{"compound": "Pd3PtAu2", "space_group": "Cmmm", "method": "DFT-HSE06", "calculated band gap [eV]": 0.00}